Computed values

PBEsol ΔSCF on r2SCAN+rVV10 geometries run on W(110) (clean surface), surface W atom (bonded to 10 W, and to O of the adsorbate; 0.1 Å above the adsorbate-free surface's top heavy atom) beside intact adsorbed MeSO3H, θ = 0.88 nm⁻² (remark: its lab check passed, but had no case like this; at best metastable, as a reacted form is lower) finished: W 4f7/2 core-level binding energy relative to EF (calibrated against one experimental peak) = 31.50 eV, W 4f7/2 BE shift from the substrate signal = 0.11 eV